Calculated properties

Ta(110) (clean surface), surface Ta atom (bonded to 10 Ta, and to C of the adsorbate; level with the adsorbate-free surface's top heavy atom) beside reacted Pt(MeCp)Me3 (split into C8H13Pt (on Ta) and CH3 (on Ta)), coverage 0.81 per nm² by r2SCAN on r2SCAN+rVV10 geometries (remark: other products may be lower) → ground-state QTAIM charge of Ta 0.18 e, Bader charge on Ta in the core-hole state, including the charge of the hole -0.53 e